DFT results

HfO2, recoiling O atom, monoclinic baddeleyite structure, axes a < b < c, β = 99°, bonded to 3 Hf, 192-atom cell at 0 K, kicked about 3° off [001], 69° from pointing at a bonded neighbour, on a line that passes 1.0 Å from the O atom 2.6 Å ahead, one trajectory after a recoil of 24.8 eV by r2SCAN molecular dynamics (remark: may be off, as a trajectory didn't conserve energy well) => PKA displacement at t = 311.49 fs 4.15 Å, PKA displacement at t = 468.99 fs 4.79 Å, PKA displacement at t = 701.48 fs 4.58 Å
Si3N4 (silicon nitride), recoil event initiated on the silicon sublattice, structure: β-Si3N4, coordination: 4 N, cell: 182 atoms, temperature: 0 K, knock-on direction: approx. 3° off [0001], angle from direction to a bonded neighbor: 31°, impact parameter: 0.1 Å to Si 2.9 Å ahead, recoil energy: 106 eV, one trajectory by r2SCAN molecular dynamics => PKA displacement at t = 36.84 fs 2.66 Å, PKA displacement at t = 55.32 fs 2.36 Å, PKA displacement at t = 83.38 fs 1.83 Å, PKA displacement at t = 123.72 fs 1.11 Å, PKA displacement at t = 183.8 fs 0.85 Å, PKA displacement at t = 276.33 fs 0.18 Å